Calculated properties

CoAl<sub>2</sub> [I4/mmm, No. 139] was studied in DFT (r2SCAN), where its density of states within about 0.2 eV of the Fermi energy equals 0.471 states/eV per atom, its average Fermi velocity equals 3.285 10⁵ m/s, its G<sub>VRH</sub> equals 69.92 GPa, its VRH Young's modulus equals 182.8 GPa, its c<sub>11</sub> equals 189.6 GPa and its c<sub>12</sub> equals 168.2 GPa.